DFT results

HSE predicts that the nitrogen interstitial in wurtzite ZnO in P63mc, No. 186 (charge +1, spin 1, about Cs symmetry, nucleus: Zn with 3 O at 1.92 to 1.93 Å and 1 N at 2.07 Å, 2.07 Å from the atom with the most spin, mean of 2 alike) (remark: the isotropic part lacks core polarization) has a zinc-67 hyperfine interaction along the principal axis of weakest coupling of -1.09 MHz, a zinc-67 hyperfine interaction along the principal axis of intermediate coupling strength of -1.95 MHz and a principal component of A(⁶⁷Zn) with the largest absolute value of 9.36 MHz.
HSE predicts that Re on Ga's site in InGaZnO4 in P2/m (Ga and Zn ordered in rows, charge +3, spin 1/2, about Cs symmetry, nucleus: Zn with 4 O at 1.91 to 2.10 Å, 3.34 Å from the atom with the most spin, mean of 2 alike) (remark: the isotropic part lacks core polarization) has a zinc-67 hyperfine interaction along the principal axis of weakest coupling of 1.73 MHz, a zinc-67 hyperfine interaction along the principal axis of intermediate coupling strength of 1.81 MHz and a principal component of A(⁶⁷Zn) with the largest absolute value of 2.20 MHz.